{"formula": "HfGeO4", "sg": "I41/a", "xc": "r2SCAN", "G-modulus [GPa]": 104, "E [GPa]": 273}
{"formula": "LuS₂ (lutetium sulfide)", "sg": "P-1", "case": "temperature: 300", "xc": "Boltzmann equation in PET-MAD, on a structure that the potential relaxed and DFT didn't", "average lattice thermal conductivity at 300 K from the Boltzmann transport equation with a machine-learned potential [W/m·K]": 4.25, "lattice contribution to the thermal conductivity at 300 K, maximum over all directions (Boltzmann transport, machine-learnt potential) [W/m·K]": 5.60, "min. principal κL (300 K, BTE, MLIP) [W/m·K]": 2.50, "κL,max/κL,min at 300 K (MLIP, BTE)": 2.24, "orientation-averaged phonon thermal conductivity at 300 K excluding phonon-isotope scattering (BTE with MLIP force constants) [W/m·K]": 4.27, "MLIP-predicted mean relative line width of the phonon modes at 300 K from the Peierls-Boltzmann equation [%]": 1.97}